Calculated properties

Q: What does GGA-PBEsol give for PtRh2Ni3Al6 (space group Pmm2) ((100) plane strained biaxially by +4.5%, remaining dimensions unchanged)?
A: The mean density of states in a window of roughly ±0.4 eV centred on E_F is 0.449 states/eV per atom, the total energy per atom referenced to zero strain is 57.49 meV atom⁻¹ and the avg. in-plane stress (+ = tension) is 14.69 GPa.

Task: estimate the SevenNet-0 (machine-learned potential) result for W3Sb7 (space group Im-3m).
Answer: lowest optical phonon frequency at Γ (imaginary shown as negative) 30.28 cm⁻¹

Task: estimate the HSE result for BiGe2SbSe5 (space group P3m1).
Answer: calculated energy band gap 0.56 eV

Task: estimate the GGA-PBEsol result for Zn2SnS2Se (space group Imm2).
Answer: length of lattice vector a 3.749 angstrom, unit cell dimension b 5.433 angstrom, length of lattice vector c 11.28 angstrom, ρ 5.673 g/cm3 and average nearest-neighbor distance 2.565 angstrom